{"compound": "ScSbS3", "space_group": "P2_1/m", "method": "r2SCAN+rVV10", "modulus of rigidity [GPa]": 17, "E-modulus [GPa]": 42}
{"compound": "ScCuS2", "space_group": "Pnma", "method": "r2SCAN meta-GGA", "modulus of rigidity [GPa]": 44, "E-modulus [GPa]": 111}
{"compound": "W5Nb4", "space_group": "I4/mmm", "method": "r2SCAN meta-GGA", "modulus of rigidity [GPa]": 92, "E-modulus [GPa]": 246}
{"compound": "joséite-A (Bi4TeS2)", "method": "r2SCAN+D4", "modulus of rigidity [GPa]": 19, "E-modulus [GPa]": 49}